PBE run on GeHfO8SiZr (#82) finished: mean atomic volume = 10 Å^3/atom
PBE+D3(BJ) run on BiSbSe3 (R3m) finished: crystallographic density Dx = 6.935 g cm⁻³, mean NN distance = 2.865 Å, lattice parameter along the a axis = 4.084 Å, lattice constant c = 28.23 Å, mean Se–neighbor distance (3 nearest neighbors) = 2.885 Å
LDA run on Bi2GeTe4 (#166), 2D sheet, thickness of 2 layers finished: conduction band minimum below the vacuum level = 4.4 eV
PBE run on Al2CaGe2 (#164), (10-11) surface, 9.7 Å slab finished: γ_surf = 0.9 J m-2
WC run on K (potassium metal), slab cut parallel to the (110) plane, film thickness ~11 Å finished: D(E) averaged from about 0.2 eV below to about 0.2 eV above EF = 0.883 states/eV per atom
WC run on cubic perovskite BaMoO3, neutral molybdenum-site vacancy (VMo), 40-atom simulation cell, with respect to the elemental phases (remark: doubtful: it includes the strain energy of another functional's geometry) finished: ΔEf = 2.4 eV
PBE+D3(BJ) run on HfS2Se2Zr (#156), chlorine replacing sulfur (ClS) (next to 3 Hf), substituted fraction x = 1/8 finished: ΔE_sub = 0.0 eV
LDA run on W3Ge2Si4 (C2/m), (100) surface, 5.9 Å film finished: computed bandgap = 0.0 eV